Formula  Space group  Case  Functional  Remark  Direction-averaged hole mass mh (harmonic mean) [m0]
Cd3 Mg1 Se7 Zn3  R3m, #160  -  DFT (LDA)  -  0.238
Ba1 Cd2 P2  P-3m1, #164  at 6 GPa  DFT-PBEsol  -  0.191
Mo1 S6 W2  -  two-dimensional crystal, +1% biaxial strain in its plane  GLLB-SC  doubtful  0.435
Bi1 O6 Sb1 Sr1  P312, #149  at 15 GPa  PBE+D3  doubtful  2.680